Simulation summary

1. Ga_Si near the a-SiO2/a-InGaZnO4 interface, 0.3 Å from interface 2 in a-SiO2, coordinated by 4 O: HSE06 hybrid DFT (remark: one site in one model; involves a charge at which the stack's own anions bond to each other; this method missed its lab check) (+1/0) charge transition level above the a-InGaZnO4 VBM 0.52 eV, thermodynamic transition level (+1/0), energy below the conduction band minimum of amorphous InGaZnO4 2.11 eV, (+1/0) charge transition level above the a-SiO2 VBM 1.66 eV, thermodynamic transition level (+1/0), energy below the conduction band minimum of amorphous SiO2 5.82 eV